First-principles data

compound  symmetry  case  method  remark  result
Zn4P2Sb3As3  P1  -  hybrid DFT (HSE06)  doubtful: it includes the strain energy of another functional's geometry  energy of mixing ΔE_mix (reference states: Zn2PSb3 and Zn2PAs3, both in space group Cmc21) -5.471 meV atom⁻¹
Cr2In4Se7S  Cm  -  PET-OMat-S (machine-learned potential)  -  E_form -0.49 eV per atom
trigonal Sc2Au3In  #164  -  DFT (PBEsol)  -  calculated bandgap energy 0.00 eV
(010)-oriented monoclinic YZrSe3 surface  #11  3.8 Å film  hybrid DFT (HSE06)  -  electron affinity 3.95 eV